Computed values

TiN (100), bare, dicarbonyl(methylcyclopentadienyl)(nitrosyl)molybdenum adsorbed, 1.16 nm² surface unit cell by RPBE//r2SCAN+rVV10 (remark: not checked against measurements) -> molecular adsorption energy (negative if bound) -0.40 eV
a-InZnO (In:Zn = 1:3), O atom (bonded to 1 In and 3 Zn; 3.86 Å from the defect) at interstitial H (charge +1; as a hydroxyl; nearest metals Zn at 2.5 Å, Zn at 2.5 Å, Zn at 2.5 Å, Zn at 2.6 Å and Zn at 2.7 Å) by r2SCAN (remark: such values missed their lab check; a learned potential made the glass) -> quadrupole coupling C_Q of ¹⁷O -1.60 MHz, field-gradient asymmetry η 0.88
Hf0.5Zr0.5O2:Mg (Pca2₁, 6.25% cation-site substitution, 3.12% of O sites vacant for charge balance), (001) film, -2% biaxial strain, one Hf15Zr15Mg2O62 SQS by LDA (remark: not checked against measurements) -> lattice constant a 5.063 Å, lattice constant b 4.902 Å, lattice constant c 5.097 Å
otherwise H-terminated Si(110), band of the torsion of SiH bonded to Si (mixed with the wag of H bonded to two Si; one mode per cell) at the reacting site after the step Si2H5* → SiH* + SiH4(g) (at two bonded surface atoms (Si-Si2H5 and Si-H)), 1.3 nm² supercell by PBEsol (remark: not checked against measurements; the product may have lower forms; less sure, as it couples to atoms that were held; rough, from few k-points) -> infrared intensity (per cell, summed over both in-plane directions) 51 km/mol